Computed values

compound, system, functional, remark, result
gaseous TiH(iPr)3⁻, "doublet, anion of: hydridotriisopropyltitanium", ωB97X-D3(BJ), -, largest ∠C–Ti–H 111 degrees
WO2Cl2_ads + AlH2_ads → AlH2Cl_ads + WO2Cl_ads over W(110), -, harmonic transition-state theory on RPBE//rev-vdW-DF2, an earlier saddle may be higher, log10 of the reverse reaction rate per site in s⁻¹ at unit coverages and 300 °C 1.9
reaction Ir(C2H4)2(Cp)* → Ir(cyclo[CCHCHCHCH])(C2H4)2* + H* on Ir(111), -, harmonic transition-state theory on rev-vdW-DF2, "this method missed its lab check on barriers; an adsorbate's ring lies on the surface, and has nearly left its metal; the barrier may be too low, as DFT didn't follow the whole path; no saddle, as the path falls straight to the products", log10 of the reverse reaction rate per site in s⁻¹ at unit coverages and 300 °C -11.8
amorphous In-Ga-Zn oxide (In:Ga:Zn = 2:2:1), "In atom (bonded to 5 O; 3.20 Å from the defect) at interstitial H (charge +1; as a hydroxyl; nearest metals In at 2.7 Å, Zn at 2.9 Å, In at 3.0 Å, Zn at 3.0 Å and In at 3.0 Å)", LAK on r²SCAN geometries, "such values missed their lab check, which had only other elements; a learned potential made the glass; includes a lasting rearrangement of the glass", ¹¹⁵In nuclear quadrupole coupling constant (C_Q) 177 MHz
Co(acac)2 adsorbed on Co/Si-terminated CoSi(100) precovered with 14.1 Si per nm², "1.56 nm² cell, acac: acetylacetonate", r²SCAN+rVV10//rev-vdW-DF2, "the same calculation in rev-vdW-DF2 missed its lab check on clean surfaces; the surface itself rearranges; an adsorbed state may be short-lived; the slab's lower magnetic state isn't used; may be bound too weakly, as this method favours another spin", "surface binding energy of the adsorbate, Eb (negative if bound) -2.07 eV; ΔE_ads relative to the clean surface (positive = weaker adsorption) 0.74 eV"
amorphous In-Ga-Zn oxide (In:Ga:Zn = 3:2:1), "O atom (bonded to 2 In and 2 Ga; 2.93 Å from the defect) at interstitial H (charge -1; as H on metal; nearest metals Ga at 1.5 Å, In at 2.3 Å, Ga at 3.4 Å, Ga at 3.7 Å and Zn at 3.8 Å)", r2SCAN, "not checked against measurements; a learned potential made the glass; usually not the lowest form at this charge; includes a lasting rearrangement of the glass; without the cell's charged background, about 0.2 eV higher per unit of positive charge; with the core hole its sign may differ", O 1s BE shift (initial state only) vs. mean O BE of the defect-free film 0.53 eV; initial-state ΔBE(O 1s) vs. the same atom without the defect 0.19 eV
AlSb, point defect Pd_Al, DD-RSH-CAM, "spin-orbit coupling matters here, and is left out; less sure for a partly filled d or f shell", charge-state transition level (+/0) referenced to the VBM 0.25 eV; charge-state transition level (+/0) under the CBM 1.54 eV; charge-state transition level (0/-) referenced to the VBM 0.63 eV; charge-state transition level (0/-) under the CBM 1.16 eV; charge-state transition level (-/2-) referenced to the VBM 1.10 eV; charge-state transition level (-/2-) under the CBM 0.69 eV
"Cl adatom on the Ni-terminated (100) facet of δ-Ni2Si, with lattice parameters b < a < c and 7.6 O atoms per nm² preadsorbed", periodic surface cell of 1.05 square nanometres, RPBE//rev-vdW-DF2, the same calculation in rev-vdW-DF2 missed its lab check on clean surfaces; the surface itself rearranges; the layer has a lower arrangement that the search missed; may include a further rebuilding of the surface, "surface binding energy of the adsorbate, Eb (negative if bound) -3.01 eV"
interstitial Zr in amorphous W64B20N16, "geometry-optimized from the largest cavities, site average", PBEsol on r²SCAN geometries, the same calculation in r2SCAN missed its lab check; a learned potential made the glass; other atoms move most in some hops; single hops understate the barrier to diffusion, "Em of the easiest single hop 2.82 eV; dissolution energy at the saddle point of the lowest-barrier hop, relative to bulk Zr 2.43 eV"
gas-phase ion-pair formation e⁻ + Mo(CO)(PMe3) → Mo(PMe3)⁻ (as loosely held pieces) + CO⁺ + e⁻, -, CCSD(T)//ωB97X-D3(BJ), not checked against measurements; some of this molecule's thresholds have a large triples correction, 0 K thermochemical threshold energy 15.14 eV
amorphous In-Ga-Zn oxide (In:Ga:Zn = 1:4:1), "O atom (bonded to 3 Ga; 3.29 Å from the defect) at interstitial H (charge +1; as a hydroxyl; nearest metals Ga at 2.5 Å, Ga at 2.5 Å, Ga at 2.8 Å, Ga at 2.8 Å and In at 3.0 Å)", HSE06 on r²SCAN geometries, such values missed their lab check; a learned potential made the glass, ¹⁷O quadrupolar coupling constant C_Q 5.63 MHz
amorphous HfSiO4, "reaction Si-O + H2S → Si-SH + H-O of one molecule with one Si-O bond, at one 1.62 Å bond picked as typical, with the attacked Si bonded to 4 O, and the leaving O to 2 Si at an angle of 138° to the bond", r²SCAN on r²SCAN+rVV10 geometries, "barely checked against measurements; a learned potential made the glass; probably about 0.2 eV too low, to judge by coupled cluster on molecules; the search is unsure in glasses with a metal", TS energy (relative to the isolated molecule and bare glass) 2.91 eV; ETS − E(lowest state of the molecule beside the bond) 2.52 eV
the gas-phase abstraction Ti(CH3)2Cp2 + CH3 → Ti(CH2)(CH3)Cp2 + CH4, -, PW6B95-D3(BJ)//ωB97X-D3(BJ), the same calculation in ωB97M-V missed its lab check on transition metals' reaction enthalpies, ΔH_rxn at 298 K -39.7 kJ/mol
Si40O40N18C10H14 model of amorphous SiOCN with 11 at.% hydrogen, "reaction Si-N + CH3OH → Si-OCH3 + H-N of one molecule with one Si-N bond, one 1.72 Å Si-N bond singled out for a low TS, attacked Si center bearing 1 O and 3 N, outgoing N attached to 1 H and 2 Si with its other bonds 116° and 116° from the one that breaks", r²SCAN+rVV10, "barely checked against measurements; the glass is a bond-switching model; probably about 0.2 eV too low, to judge by coupled cluster on molecules; the attacked bond doesn't fully break", TS energy (relative to the isolated molecule and bare glass) 0.07 eV; ETS − E(lowest state of the molecule beside the bond) 1.05 eV
bare amorphous InGaZnO4, "etch step *GaF + HF(g) → *GaF-F + H (on 1 O), where F is shared with In (HF splitting its H-F bond; once the site has reacted with 1 HF), at a site with one Ga that starts bonded to O at 1.87, O at 1.89, O at 1.90, O at 1.94 and F at 2.20 Å, 1.16 nm² cell", r²SCAN+rVV10, one patch of a glass that a learned potential made; the reference surface relaxed to a lower form; the saddle covers only a later part of the step, outward dipole moment of the cell at the TS relative to the unreacted surface -0.26 e Å
AlN(10-10) with 1 ML OH atop surface Al and 1 ML H atop surface N (one per site), "band of the O-H stretch of OH bonded to Al (one mode per cell) at the reacting site after the step O-H* + HfCl4 → O-HfCl3* + HCl, slab model with a cell area of 0.9 nm²", rev-vdW-DF2, the product may have lower forms, vibrational frequency in the harmonic approximation 3687 cm⁻¹